Simulation summary

formula & symmetry & case & method & remark & result \\
\hline
(101) ordered Sr$_{0.2}$Ca$_{0.8}$O surface & C2/m, monoclinic & top layer SrCa$_4$O$_5$, then SrCa$_4$O$_5$ & r2SCAN & - & surface formation energy 0.7 J/m2 \\
ordered ZnSe$_{0.5}$S$_{0.5}$ & P$\bar{4}$m2, tetragonal & interstitial H, under the most favorable growth conditions for the defect & r2SCAN with HSE06 band edges & - & ΔH$_f$ (E$_F$ = E$_{VBM}$ + E$_g$/2) 1.88 eV \\
ZrMn6GaSn5 & P-6m2 & (0001) surface, ending in half a plane of Sn over Sn & r2SCAN & - & atom-projected moment m of the Mn atoms closest to the surface 3.78 μ_B \\
(20$\bar{1}$) RuSc$_3$C$_4$ surface & C2/m, monoclinic & top layer half a layer of Sc, then 2 C, Sc and Ru & r2SCAN & - & electron work function 3.7 eV \\
(100) Pd$_3$Nb$_2$S$_8$ surface & Pbam, orthorhombic & top layer S, then Pd, S, S, Nb and S & r2SCAN & - & surface formation energy 0.2 J/m2 \\
sinnerite (Cu$_6$As$_4$S$_9$) & - & Cu-site vacancy, 1a (0, 0, 0) & HSE06 & - & trap level E$_t$ − E$_v$ (-1/0) 0.04 eV; trap depth E$_c$ − E$_t$ (-1/0) 1.07 eV \\
Mn3CoAl4 & P4/mmm & (100) surface, ending in half a plane of Al over Mn3Co & r2SCAN & - & electron work function 4.1 eV \\
CaSrNF & R3m, rhombohedral & - & r2SCAN with HSE06 band edges & - & p-type doping limit above the VBM 0.99 eV; E$_C$ − E$_F$ at the n-type dopability limit 0.81 eV \\
(100) Zn$_6$TiMg$_5$ surface & Cmmm, orthorhombic & top layer Zn6TiMg5, then Zn6TiMg5 & r2SCAN & - & electron work function 4.0 eV \\
La2RhN3 & Immm & (011) surface, ending in N over Rh and, on the other side, ending in La over N & r2SCAN & - & average surface formation energy 1.57 J/m2; directionally averaged mean tensile surface stress f 2.4 N/m \\
(001) SnSrO$_2$ surface & Pmmn, orthorhombic & top layer Sn, then 2 O, from the bulk band edges & HSE06 & - & VBM depth below vacuum 5.7 eV \\
(101) Sn$_2$AlLa$_9$ surface & P4/mmm, tetragonal & top layer LaAl, then 2 La and, on the other side, top layer 2 La, then LaSn, 2 La and LaSn & r2SCAN & - & average surface formation energy 0.90 J/m2; directionally averaged mean tensile surface stress f 1.0 N/m \\
CuNb$_4$Si & P4/mcc, tetragonal & isolated Mg solute atom & r2SCAN & it replaces Nb & dissolution energy at saturation 1.30 eV; solute relaxation volume 1.2 Å³ per solute atom \\
Ga$_5$As$_3$Se$_3$ & Pmm2, orthorhombic & Se-on-Ga antisite, 2h site at (0.5, 0.17, 0.5) & r2SCAN+rVV10 with HSE06 band edges & - & no. of unpaired electrons for defect charge +1 0.00; no. of unpaired electrons for defect charge 0 1; no. of unpaired electrons for defect charge -1 0.00 \\
PaSBr$_3$ & C2/m, monoclinic & - & r2SCAN+rVV10 & - & area-normalized exfoliation energy 8.3 meV Å⁻²; exfoliation energy 40 meV per atom; exfoliation energy E$_{exf}$ with the layer frozen at its bulk geometry 14.9 meV Å⁻² \\
Fe2(SeO4)3 & P21/c & (001) surface, ending in O over O and 2 O & r2SCAN+U & - & outward relaxation of surface O atoms relative to the slab center 0.18 Å \\
CuGa3P2Se2 & P-4m2 & neutral Cu vacancy, Cu-rich & r2SCAN & - & energy of formation 0.1 eV \\
cubic Sc2O3 & Ia-3 & Mg on Sc's site next to Si on Sc's site & PBE0 & - & trap level E$_t$ − E$_v$ (+1/+2) 1.08 eV; trap level E$_t$ − E$_v$ (0/+1) 1.44 eV; trap level E$_t$ − E$_v$ (-2/0) 5.64 eV \\
(10$\bar{1}$0) PtLa$_2$As$_2$ surface & P6$_3$/mmc, hexagonal & top layer As (out of La$_2$As), then 2 La (out of La$_2$As) and Pt$_2$As$_2$ & r2SCAN+rVV10 & - & outward relaxation of surface As atoms relative to the slab center -0.14 Å \\
(10$\bar{1}$1) Ni$_5$Ca surface & P6/mmm, hexagonal & top layer Ni, then Ni and Ni & r2SCAN & - & electron work function 4.2 eV \\
hexagonal perovskite Ta$_4$Ba$_5$O$_{15}$ & - & O interstitial, under the most favorable growth conditions for the defect & r2SCAN with HSE06 band edges & - & ΔH$_f$ (E$_F$ = E$_{VBM}$ + E$_g$/2) 2.62 eV \\
(102) CuBaTeF surface & P4/nmm, tetragonal & top layer CuF, then BaTe, from the bulk band edges & r2SCAN & - & VBM depth below vacuum 3.7 eV \\
(100) BeZn$_3$O$_4$ surface & Pmn2$_1$, orthorhombic & top layer ZnBeO$_2$, then O, from the bulk band edges & HSE06 & - & VBM depth below vacuum 7.5 eV \\
SrTe$_3$O$_8$ & P4$_2$/m, tetragonal & interstitial H & r2SCAN with HSE06 band edges & further charges may be stable & trap level E$_t$ − E$_v$ (-1/+1) 2.62 eV; trap depth E$_c$ − E$_t$ (-1/+1) 1.11 eV \\